Calculated properties

## TiN(111), with a full layer of O in the places of the next N, and H on one O in three versus amorphous Si3N4 with 4.3 NH2 and 4.3 NH per nm², initial uptake of MoF6 with no inhibitor, precursor at 10 Pa
transition-state theory on optB88-vdW//r²SCAN+rVV10 (no better than guessing on published processes) results
remark: r2SCAN+rVV10 missed its lab check on sticking probabilities; first steps on ideal surfaces, not a film's selectivity; one patch of a glass that a learned potential made; the slab has a lower form; this approach missed its lab check on selectivity
decades of uptake selectivity, oxidised TiN over Si3N4, at 250 °C: 0.5
decades of uptake selectivity, oxidised TiN over Si3N4, at 400 °C: 1.5